According to HSE06, CsLa₂SbTe₂ (space group P3̄m1) has a calculated band gap of 1.06 eV. According to HSE06, LaPaO₄ (space group R3̄m) has a calculated band gap of 4.97 eV. At the HSE06 level, IrSbI (space group P-3m1) shows a calculated band gap of 1.35 eV. At the r2SCAN level, Zr₂Mo₃C₅ (space group Cmcm) shows a calculated band gap of 0.00 eV. At the HSE06 level, cubic LAO (space group Pm3̄m) shows a calculated band gap of 4.88 eV. In experiments on LaAlO3 (phase not stated), the band gap is 5.8 eV. According to HSE06, BaMg₂Si₂O₇ (space group C2/c) has a calculated band gap of 6.47 eV. According to DD-r2SCANH with spin-orbit coupling, Cu₃Cd₂Zn₂Al₃Te₈Se₂ (space group P1) has a calculated band gap of 1.96 eV. At the r2SCANh level, UW₇Sb₁₆O₄₈ (space group P1) shows a calculated band gap of 2.43 eV. At the HSE06 level, CuGa₃P₂S₂ (space group Pmc2₁) shows a calculated band gap of 2.04 eV. According to r2SCAN0, ZnTaNbO₆ (space group C2/m) has a calculated band gap of 5.42 eV. According to HSE06, Gd₂BeB₂O₇ (space group P4̄2₁m) has a calculated band gap of 6.88 eV. According to HSE06, Ba₂SrUO₆ (space group Fm3̄m) has a calculated band gap of 4.29 eV. According to r2SCAN, Ag₃Au₂Zn₂ (space group R3̄m) has a calculated band gap of 0.00 eV. At the r2SCAN level, Ag7CmV7MoO8F32 (space group P1) shows a calculated band gap of 0.00 eV. According to HSE06, RbTl₃V₂O₇ (space group P3m1) has a calculated band gap of 3.29 eV. At the r2SCAN level, La2YO4Br (space group P4/mmm) shows a calculated band gap of 3.14 eV.